{"compound": "Th diffusion along the Σ5 (001) twist grain boundary in fcc Ir", "method": "DFT (r2SCAN)", "remark": "this method missed its lab check", "energy of Th in the substitutional position above its ground-state configuration there [eV]": 1.42, "relative stability of the Th_Ir–V_Ir pair (energy above the most stable Th state there) [eV]": 0.00}